| crystal | symmetry | case | functional | remark | result |
|---|---|---|---|---|---|
| AlAu3Y2Zn4 | C222 | - | HISS | - | density of states within about 0.4 eV of the Fermi level 0.374 states/eV per atom |
| Hf3N8Sc4Ta | R-3m | - | HSEsol | - | density of states within about 0.4 eV of the Fermi level 0.209 states/eV per atom |
| TiCoAl | Cmcm | neutral Ti vacancy, 36-atom cell | DFT (LDA) | - | density of states within about 0.4 eV of the Fermi level 0.872 states/eV per atom |
| MoS8V2W | P-6m2 | neutral Mo_V, 36-site supercell | DFT (PBEsol) | - | density of states within about 0.4 eV of the Fermi level 0.379 states/eV per atom; net spin moment of the cell 0.000 μB; largest spin moment on one atom 0.000 μB |
| 2Ha-Se2Ta | - | Sb_Ta, on 1 of 8 sublattice sites | HSE06+D3(BJ) | doubtful: the cells may differ in a second way, such as a distortion that only some of them made, so their differences needn't come from the stated change | density of states within about 0.4 eV of the Fermi level 0.380 states/eV per atom |
| Al6Sc2Zr | P6/mmm | Ti_Zr, on 1 of 6 sublattice sites | DFT (LDA) | - | density of states within about 0.4 eV of the Fermi level 0.404 states/eV per atom |
| Hg3CdS2Te2 | Cm | - | DFT (PBEsol) | - | density of states within about 0.4 eV of the Fermi level 0.095 states/eV per atom |
| V4AuC2S | P-6m2 | - | HISS | - | density of states within about 0.4 eV of the Fermi level 0.446 states/eV per atom |
| Co6Zn2CdSi3 | Cmmm | - | TM | - | density of states within about 0.4 eV of the Fermi level 0.544 states/eV per atom |
| Ca2Co3O8 | C2/m | N substituting for O (site 1 of 3), 1 in 16 | hybrid DFT (HSE06) | doubtful: the cell isn't fully relaxed | density of states within about 0.4 eV of the Fermi level 0.021 states/eV per atom; spin polarisation near the Fermi level -99.74 %; net spin moment of the cell 7 μB; largest spin moment on one atom 0.990 μB |
| Cd2Cu3MgY3 | Amm2 | - | DFT (LDA) | - | density of states within about 0.4 eV of the Fermi level 0.759 states/eV per atom |
| ZrRhP | Pnma | Fe substituting for Rh, 1 in 8 | DFT (LDA) | - | density of states within about 0.4 eV of the Fermi level 0.392 states/eV per atom |
| Ca2Ni3Pt | R-3m | Ti_Ca, on 1 of 8 sublattice sites | r2SCAN+SOC | - | density of states within about 0.4 eV of the Fermi level 0.796 states/eV per atom |
| Ca2Ir3Si | R-3m | neutral V_Si, 24-site supercell | DFT (r2SCAN) | - | density of states within about 0.4 eV of the Fermi level 0.614 states/eV per atom |
| CuO6Ru2 | P4_2/mnm | neutral Cu_Ru, 36-site supercell | DFT (r2SCAN) | - | density of states within about 0.4 eV of the Fermi level 0.572 states/eV per atom |
| Pt4SSe5Te2 | P3m1 | - | HSEsol | - | density of states within about 0.4 eV of the Fermi level 0.226 states/eV per atom |
| AuCu6Pt | P4/mmm | - | r2SCAN+rVV10 | - | density of states within about 0.4 eV of the Fermi level 0.260 states/eV per atom |
| AuGaZr6 | Pm-3 | Al_Ga, on 1 of 4 sublattice sites | r2SCAN+SOC | - | density of states within about 0.4 eV of the Fermi level 0.866 states/eV per atom |
| CoGe2ScZr | C2/m | - | hybrid DFT (HSE06) | - | density of states within about 0.4 eV of the Fermi level 0.316 states/eV per atom |
| RhSi3Y3 | P-1 | - | BEEF-vdW | - | density of states within about 0.4 eV of the Fermi level 0.605 states/eV per atom |
| MgNi2Sb | Fm-3m | Pd substituting for Ni, 1 in 16 | HISS | - | density of states within about 0.4 eV of the Fermi level 0.275 states/eV per atom |
| Ni3PtSi4 | P2_1/m | Sn_Si (next to 6 Ni and 2 Si), on 1 of 16 sublattice sites | vdW-DF-cx | - | density of states within about 0.4 eV of the Fermi level 0.301 states/eV per atom |
| CsCl-type RuSi | - | Na_Si, on 1 of 16 sublattice sites | HSE12s | doubtful | density of states within about 0.4 eV of the Fermi level 0.155 states/eV per atom |
| Ba2MnZn2As2O2 | I4/mmm | neutral Zn vacancy, 36-atom cell | DFT (PBEsol) | - | density of states within about 0.4 eV of the Fermi level 0.146 states/eV per atom; spin polarisation near the Fermi level 43.62 %; net spin moment of the cell 18.4 μB; largest spin moment on one atom 3.816 μB |
| Al3Cu2Ti | Pm | neutral Ti_Al (site 1 of 3), 24-site supercell | DFT (LDA) | - | density of states within about 0.4 eV of the Fermi level 0.497 states/eV per atom |
| Hf2ScZn9 | C2/m | Ga_Zn (site 2 of 3), on 1 of 27 sublattice sites | HSEsol | - | density of states within about 0.4 eV of the Fermi level 0.486 states/eV per atom |
| Au6MgPt | C2/m | neutral V_Mg, 32-site supercell | GAM | - | density of states within about 0.4 eV of the Fermi level 0.344 states/eV per atom |
| GeTaV | P-62m | Ti_V, on 1 of 9 sublattice sites | DFT (PBEsol) | - | density of states within about 0.4 eV of the Fermi level 0.776 states/eV per atom; spin polarisation near the Fermi level -6.09 %; net spin moment of the cell 8.373 μB; largest spin moment on one atom 0.910 μB |
| Mo3S4Se4Sn | P3m1 | - | r2SCAN+rVV10 | - | density of states within about 0.4 eV of the Fermi level 0.136 states/eV per atom |
| BaPdSi3 | I4mm | Sn_Si (5-fold site), on 1 of 15 sublattice sites | r2SCAN+SOC | - | density of states within about 0.4 eV of the Fermi level 0.325 states/eV per atom |
| Ge3Si10Sn | R3m | - | GFN1-xTB (tight binding) | - | density of states within about 0.4 eV of the Fermi level 0.102 states/eV per atom |
| Ta5Ti2 | I4/mmm | neutral V_Ti, 35-site supercell | hybrid DFT (HSE06) | - | density of states within about 0.4 eV of the Fermi level 0.930 states/eV per atom |